Calculated properties

ordered Ge₀.₂₅Si₀.₇₅O₂ in C2/m, B-for-Si substitution (B_Si) (site 2 of 2), 1 in 9
functional: DFT (PBE)
remark: doubtful
net spin moment of the cell: 0.490 μB
largest spin moment on one atom: 0.100 μB